{"formula": "NbPd14Zn", "sg": "P4/mmm", "xc": "DFT (r2SCAN)", "reflectivity for light of wavelength 450 nm [%]": 64, "reflectivity for light of wavelength 550 nm [%]": 67, "reflectivity for light of wavelength 633 nm [%]": 70, "reflectivity for light of wavelength 650 nm [%]": 71}
{"formula": "Nb2IrPd", "sg": "P4/mmm", "xc": "DFT (r2SCAN)", "reflectivity for light of wavelength 450 nm [%]": 57, "reflectivity for light of wavelength 550 nm [%]": 60, "reflectivity for light of wavelength 633 nm [%]": 63, "reflectivity for light of wavelength 650 nm [%]": 64}
{"formula": "LaRhZn2", "sg": "Pmmn", "xc": "DFT (r2SCAN)", "reflectivity for light of wavelength 450 nm [%]": 51, "reflectivity for light of wavelength 550 nm [%]": 53, "reflectivity for light of wavelength 633 nm [%]": 55, "reflectivity for light of wavelength 650 nm [%]": 55}
{"formula": "CsZn3F9", "sg": "P6/mmm", "xc": "DFT (r2SCAN)", "reflectivity for light of wavelength 450 nm [%]": 16, "reflectivity for light of wavelength 550 nm [%]": 35, "reflectivity for light of wavelength 633 nm [%]": 31, "reflectivity for light of wavelength 650 nm [%]": 29}
{"formula": "Ti3Ga5", "sg": "Cmcm", "xc": "DFT (r2SCAN)", "reflectivity for light of wavelength 450 nm [%]": 46, "reflectivity for light of wavelength 550 nm [%]": 49, "reflectivity for light of wavelength 633 nm [%]": 50, "reflectivity for light of wavelength 650 nm [%]": 51}
{"formula": "NdPt2B", "sg": "P6222", "xc": "DFT (r2SCAN)", "reflectivity for light of wavelength 450 nm [%]": 45, "reflectivity for light of wavelength 550 nm [%]": 43, "reflectivity for light of wavelength 633 nm [%]": 53, "reflectivity for light of wavelength 650 nm [%]": 54}
{"formula": "HfRuC", "sg": "P-62m", "xc": "DFT (r2SCAN)", "reflectivity for light of wavelength 450 nm [%]": 50, "reflectivity for light of wavelength 550 nm [%]": 50, "reflectivity for light of wavelength 633 nm [%]": 47, "reflectivity for light of wavelength 650 nm [%]": 46}
{"formula": "Nb3Zn", "sg": "Pm-3m", "xc": "DFT (r2SCAN)", "reflectivity for light of wavelength 450 nm [%]": 62, "reflectivity for light of wavelength 550 nm [%]": 56, "reflectivity for light of wavelength 633 nm [%]": 55, "reflectivity for light of wavelength 650 nm [%]": 55}
{"formula": "CoMn2S4", "sg": "Fd-3m", "xc": "DFT (r2SCAN)", "reflectivity for light of wavelength 450 nm [%]": 33, "reflectivity for light of wavelength 550 nm [%]": 33, "reflectivity for light of wavelength 633 nm [%]": 27, "reflectivity for light of wavelength 650 nm [%]": 26}
{"formula": "GaCr2O6", "sg": "P42/mnm", "xc": "r2SCAN+U", "reflectivity for light of wavelength 450 nm [%]": 15, "reflectivity for light of wavelength 550 nm [%]": 8, "reflectivity for light of wavelength 633 nm [%]": 17, "reflectivity for light of wavelength 650 nm [%]": 21}
{"formula": "YPd9Sn2", "sg": "P4/mmm", "xc": "DFT (r2SCAN)", "reflectivity for light of wavelength 450 nm [%]": 57, "reflectivity for light of wavelength 550 nm [%]": 60, "reflectivity for light of wavelength 633 nm [%]": 61, "reflectivity for light of wavelength 650 nm [%]": 62}
{"formula": "La2Ni2Ga", "sg": "Immm", "xc": "DFT (r2SCAN)", "reflectivity for light of wavelength 450 nm [%]": 56, "reflectivity for light of wavelength 550 nm [%]": 57, "reflectivity for light of wavelength 633 nm [%]": 58, "reflectivity for light of wavelength 650 nm [%]": 57}
{"formula": "Y5MgCu4", "sg": "P4/mmm", "xc": "DFT (r2SCAN)", "reflectivity for light of wavelength 450 nm [%]": 41, "reflectivity for light of wavelength 550 nm [%]": 48, "reflectivity for light of wavelength 633 nm [%]": 52, "reflectivity for light of wavelength 650 nm [%]": 54}
{"formula": "YCoBC", "sg": "P4/nmm", "xc": "DFT (r2SCAN)", "reflectivity for light of wavelength 450 nm [%]": 48, "reflectivity for light of wavelength 550 nm [%]": 45, "reflectivity for light of wavelength 633 nm [%]": 51, "reflectivity for light of wavelength 650 nm [%]": 53}
{"formula": "MnNiRhSn", "sg": "I-4m2", "xc": "DFT (r2SCAN)", "reflectivity for light of wavelength 450 nm [%]": 40, "reflectivity for light of wavelength 550 nm [%]": 46, "reflectivity for light of wavelength 633 nm [%]": 46, "reflectivity for light of wavelength 650 nm [%]": 47}
{"formula": "NiIrZnSn", "sg": "F-43m", "xc": "DFT (r2SCAN)", "reflectivity for light of wavelength 450 nm [%]": 40, "reflectivity for light of wavelength 550 nm [%]": 46, "reflectivity for light of wavelength 633 nm [%]": 49, "reflectivity for light of wavelength 650 nm [%]": 50}
{"formula": "Y4AlSi4", "sg": "C2/m", "xc": "DFT (r2SCAN)", "reflectivity for light of wavelength 450 nm [%]": 47, "reflectivity for light of wavelength 550 nm [%]": 48, "reflectivity for light of wavelength 633 nm [%]": 48, "reflectivity for light of wavelength 650 nm [%]": 48}
{"formula": "V2Rh3Ir3", "sg": "Pmmm", "xc": "DFT (r2SCAN)", "reflectivity for light of wavelength 450 nm [%]": 76, "reflectivity for light of wavelength 550 nm [%]": 73, "reflectivity for light of wavelength 633 nm [%]": 70, "reflectivity for light of wavelength 650 nm [%]": 69}
{"formula": "Hg2USe2", "sg": "C2/m", "xc": "r2SCAN+rVV10", "reflectivity for light of wavelength 450 nm [%]": 38, "reflectivity for light of wavelength 550 nm [%]": 35, "reflectivity for light of wavelength 633 nm [%]": 34, "reflectivity for light of wavelength 650 nm [%]": 34}
{"formula": "SrCoSi2", "sg": "Cmcm", "xc": "DFT (r2SCAN)", "reflectivity for light of wavelength 450 nm [%]": 35, "reflectivity for light of wavelength 550 nm [%]": 37, "reflectivity for light of wavelength 633 nm [%]": 42, "reflectivity for light of wavelength 650 nm [%]": 44}
{"formula": "Ni4Ge3Si", "sg": "Pm", "xc": "DFT (r2SCAN)", "reflectivity for light of wavelength 450 nm [%]": 48, "reflectivity for light of wavelength 550 nm [%]": 55, "reflectivity for light of wavelength 633 nm [%]": 55, "reflectivity for light of wavelength 650 nm [%]": 55}
{"formula": "PtAg2Zn3", "sg": "Cmmm", "xc": "DFT (r2SCAN)", "reflectivity for light of wavelength 450 nm [%]": 35, "reflectivity for light of wavelength 550 nm [%]": 81, "reflectivity for light of wavelength 633 nm [%]": 88, "reflectivity for light of wavelength 650 nm [%]": 89}
{"formula": "Tb3Al", "sg": "Pm-3m", "xc": "DFT (r2SCAN)", "reflectivity for light of wavelength 450 nm [%]": 51, "reflectivity for light of wavelength 550 nm [%]": 62, "reflectivity for light of wavelength 633 nm [%]": 69, "reflectivity for light of wavelength 650 nm [%]": 69}
{"formula": "La2CuGaAl6", "sg": "P4mm", "xc": "DFT (r2SCAN)", "reflectivity for light of wavelength 450 nm [%]": 56, "reflectivity for light of wavelength 550 nm [%]": 60, "reflectivity for light of wavelength 633 nm [%]": 61, "reflectivity for light of wavelength 650 nm [%]": 61}